With LAK with a full core hole on r2SCAN geometries, we obtain for an O atom (neighbours Ga at 1.83 Å (which has 4 O), Ga at 1.84 Å (5 O), Ga at 2.02 Å (5 O)) in a-In-Ga-O (cation ratio In:Ga = 1:5) (sample 4, generated by quenching, no defect introduced, smeared by 1 eV, energy axis anchored to the peak position measured for ZnO) (remark: not checked against measurements; a learned potential made the glass) a peak absorption cross section at the oxygen K edge (1st peak out of 3) of 0.83 Mb, a σ_peak (O K-edge, 2nd of 3 peaks) of 0.90 Mb and a σ_abs at the 3rd of 3 O K-edge peaks of 0.39 Mb.

With GGA-PBEsol, we obtain for the band of the torsion of OH bonded to Si (one mode per cell) at the reacting site before the step O-H* + O-Ru(EtCp)* → (O)2Ru* + EtCpH (earlier: Ru(EtCp)(dmpd) binds at O-H and loses dmpd as Hdmpd; dmpd = 2,4-dimethylpentadienyl) on a-SiO2 with 4.1 surface OH sites per nm² (cell area 1.5 nm²) (remark: such values missed their lab check in r2SCAN+rVV10; one small patch, and a learned potential made the glass) a harmonic normal-mode frequency of 970 1/cm.

With r²SCAN, we obtain for an O atom (bonded to 2 Ga and 1 Zn; 2.95 Å from the defect) at an O vacancy with one H 4.1 Å away (charge +1; as H on metal; the missing O was bonded to 2 Ga and 1 Zn; the metals nearest to the vacant site are Zn at 2.0 Å, Ga at 2.5 Å, Ga at 3.3 Å, In at 3.6 Å and In at 3.7 Å) in low-density amorphous structure of InGaZnO4 at 4.75 grams per cubic centimetre (remark: not checked against measurements; a learned potential made the glass; includes a lasting rearrangement of the glass; without the cell's charged background, about 0.2 eV higher per unit of positive charge; with the core hole its sign may differ) a ΔEB(O 1s, initial state) with respect to the pristine-film O average of 0.11 eV and a ΔEB(O 1s, initial state) with respect to the same site in the defect-free cell of -0.15 eV.

With r²SCAN, we obtain for a Zn atom (bonded to 4 O; 3.61 Å from the defect) at an O vacancy (charge 0; the missing O was bonded to 1 Ga and 2 Zn; nearest metals Ga at 1.5 Å, Zn at 1.5 Å, Zn at 2.2 Å, Zn at 3.2 Å and Zn at 3.6 Å) in a-Ga-Zn-O (cation ratio Ga:Zn = 1:5) (remark: such values missed their lab check; a learned potential made the glass) a ⁶⁷Zn quadrupole coupling constant (C_Q) of -26.7 MHz and an electric field gradient asymmetry parameter of 0.67.

Calculations on the reaction AsH2C(CH3)3(g) → AsHC(CH3)3* + H* (dissociative adsorption; AsHC(CH3)3 goes to the Ge atom and H to the Sn atom) at neighbouring atoms of two dimers in one row (bare Ge and bare Sn) on clean Ge(001)-2×1 (2.56 nm² cell) with HSE06-D3(BJ)//r2SCAN+rVV10 (remark: r2SCAN+rVV10 missed its lab check on barriers) yield an Ea (relative to the adsorbed state) of 0.90 eV, a TS energy vs. separated reactants of -0.57 eV and a reverse activation barrier Ea(rev) of 0.81 eV.

With PBEsol on HSE06 geometries, we obtain for a vanadium dopant on a Ga site in gallium arsenide (charge 0, spin 1, about Td symmetry, nucleus: As with 4 Ga at 2.45 to 2.46 Å, 6.18 Å from the atom with the most spin, mean of 12 alike) an arsenic-75 quadrupolar coupling constant CQ of 2.36 MHz and a ∫(ρ↑ − ρ↓) dV over the atom's Voronoi cell of -0.003 electrons.

Calculations on an In atom (bonded to 6 O; 3.48 Å from the defect) at an O vacancy (charge +2; the missing O was bonded to 3 In and 1 Zn; nearest metals In at 2.5 Å, In at 2.6 Å, Zn at 2.7 Å, In at 2.9 Å and In at 3.4 Å) in amorphous In-Ga-Zn oxide (In:Ga:Zn = 3:1:1) with r²SCAN (remark: not checked against measurements; a learned potential made the glass; without the cell's charged background, about 0.2 eV higher per unit of positive charge; with the core hole its sign may differ) yield a ΔEB(In 1s, initial state) with respect to the pristine-film In average of 0.12 eV and a ΔEB(In 1s, initial state) with respect to the same site in the defect-free cell of 0.09 eV.

Calculations on the band of the scissor of NH2 bonded to Si (4 modes per cell) at the reacting site after the step Ru(dmbd)(CO)3 → Ru(dmbd)(CO)2* + CO (dmbd = 2,3-dimethylbutadiene) on β-Si3N4(0001) with 6.0 NH2 and 6.0 NH per nm² (1.5 nm² cell) with r2SCAN+rVV10 (remark: such values missed their lab check in r2SCAN+rVV10; the product may have lower forms) yield a lowest harmonic frequency in the band of 1524 1/cm and a harmonic vibrational frequency of the band's highest mode of 1566 1/cm.

Calculations on a Mn–Sc defect pair (Mn_Ga–Sc_Ga) in gallium nitride (charge 0, spin 2, about Cs symmetry, nucleus: Ga with 4 N at 1.94 to 1.96 Å, 3.12 Å from the atom with the most spin, mean of 2 alike) with PBEsol on HSE06 geometries yield a nuclear quadrupole coupling constant (NQCC) of gallium-69 of 5.82 MHz and a ∫(ρ↑ − ρ↓) dV over the atom's Voronoi cell of 0.006 electrons.

Calculations on an O atom (bonded to 3 In and 1 Ga at 1.95 to 2.35 Å) in a-In-Ga-O (cation ratio In:Ga = 3:1) (defect-free quenched configuration #8) with LAK on r2SCAN geometries (remark: such values missed their lab check; a learned potential made the glass) yield a NQCC C_Q for ¹⁷O of -1.51 MHz.

With RPBE//rev-vdW-DF2, we obtain for the reaction Co(Me-amd)2* → Co(Me-amd)* + Me-amd* on Si-terminated CoSi2(111) precovered with 2.0 Me-amd per nm² (1.49 nm² cell, Me-amd: N,N'-dimethylacetamidinate) (remark: the layer rearranges into a higher form than its reference, and a lower one may exist; no saddle was found on the path) a maximum energy along the proposed reaction path, relative to the gas-phase reactant of 1.07 eV.

With optB88-vdW on rev-vdW-DF2 geometries, we obtain for an ordered monolayer of the sulfonic acid C10H5F17O3S (R-SO3H → RSO3* + ½ H2, R = 1H,1H,2H,2H-perfluorodecyl) on Ag(111) (clean surface) (molecular coverage 2.78 nm⁻², 1 per periodic cell) (remark: not checked against measurements; noisy by about 0.05 eV) a work function of the surface without the monolayer of 4.79 eV.

Calculations on the reactant complex of the gas-phase oxidative addition MoHCp(CO)2 + CH3OH → MoH2(CH3O)Cp(CO)2 (singlet state) with r2SCAN-D4//ωB97X-D3(BJ) (remark: not checked against measurements) yield a relative enthalpy at 298 K (vs. separated reactants) of -97.8 kJ mol⁻¹.

With r2SCAN+rVV10 on rev-vdW-DF2 geometries, we obtain for an ordered monolayer of the phosphonic acid C7H9O3P (R-PO(OH)2 → RPO3H* + H*, R = benzyl, H* on a surface anion) on rutile TiO2, clean (110) surface (molecular coverage 2.61 nm⁻², 1 per periodic cell) (remark: not checked against measurements; sensitive to the slab's thickness) a grafting energy per molecule from the vapour onto the ungrafted surface (favourable when negative) of -3.16 eV.

Calculations on aqueous [Ga(C3H2O4)3]³⁻ (octahedral, singlet, ligand bound by 6 carboxyl O; ligand, in any protonation state: malonate) with B3LYP-D4/C-PCM with 12 explicit outer waters yield an average Ga–O(carboxyl) bond length of 1.981 Å, a number of H-bonds donated by the solute to the outer waters of 0.00 and a number of H-bonds accepted by the solute from the outer waters of 11.

With HISS, we obtain for an Au dopant on a Ga site in beta-gallium oxide (Ga site type: 6 × O at mean 2.00 Å, spin polarization 0 μB at q = 0 and 1 μB at q = -1) (remark: the host also self-traps holes; such values missed their lab check) a PL band width W(0 K) for hole capture by the -1 state of 0.59 eV.